low-temperature orthorhombic La$_2$NiO$_4$
functional: r2SCAN
magnetic moment per atom: 0.00 Bohr magnetons per atom

tetragonal Ba$_4$CrO$_5$ in P4/nmm
functional: r2SCAN+U
magnetic moment per atom: 0.00 Bohr magnetons per atom

tetragonal RbBF$_4$ in I4$_1$/amd
functional: HSE06
theoretical smallest direct gap: 10.23 eV

tetragonal BeF$_2$ in I$\bar{4}$
functional: HSE06
theoretical smallest direct gap: 10.39 eV